Calculated properties

Compound  Symmetry  Case  Theory  Remark  Surface energy σ [J/m2]
Sc2AsTe  R-3m  (11-20)-oriented surface, 13.8 Å film  PET-OMat-S (machine-learned potential)  -  0.98
Ti2Mo3Si3  Ibam  (010) surface, 9.7 Å film  r2SCAN  -  2.61
PtNi2Si3  R3m  (11-20)-oriented surface, 5.6 Å film  HSE12  doubtful: it includes the strain energy of another functional's geometry  1.58
MoPd2Ge3  Pmc21  (110)-oriented surface, 10.0 Å film  r2SCAN  -  1.55